DFT results

Formula  Space group  Method  Remark  Result
monoclinic potassium gallium sulfate  C2/m  HSE06  -  computed E<sub>g</sub> (direct) 6.89 eV; computed band gap with SOC 6.79 eV
cubic FSi<sub>64</sub>  P-43m  r2SCAN  metallic, and in good metals electrons carry most of the heat  B/G 1.63; longitudinal wave velocity 8.70 km/s; S-wave velocity V<sub>S</sub> 5.05 km/s; v<sub>m</sub> 5.61 km/s; Debye temperature 615 K; amorphous limit of the lattice thermal conductivity 1.4 W/(m·K)